Computed values

Formula	Case	Theory	Remark	⁶⁷Zn NMR quadrupolar coupling parameter C_Q [MHz]
InGaZnO4 with an amorphous structure	Zn atom (bonded to 4 O at 1.91 to 2.13 Å), defect-free, melt-quenched sample 2	LAK on r2SCAN geometries	such values missed their lab check; a learned potential made the glass	33.7